Calculated properties

At the revPBE level, delta-molybdenum mononitride in P6$_3$mc (remark: doubtful: it includes the strain energy of another functional's geometry) shows a formation energy from the elements of -0.3 eV/atom. Measurements on MoN (phase not stated) find a formation enthalpy of -17 kcal/mol.

According to SevenNet-l3i5+D3(BJ) (machine-learned potential), Sc$_5$YN$_6$ in P2/m has a lowest Γ-point phonon frequency excluding acoustic modes (imaginary reported as negative) of 158.4 1/cm.

At the HSE03 level, W$_6$CdPbSe$_6$ in P-6 (remark: doubtful: the step to a band edge, which was taken from another method's bands, may not hold here) shows a calculated band gap E$_g$ of 0.0 eV.

At the HSE03 level, antiperovskite Ti$_3$InN (uniaxial strain ε = +2.25% along [110]) shows a calculated band gap E$_g$ of 0.0 eV.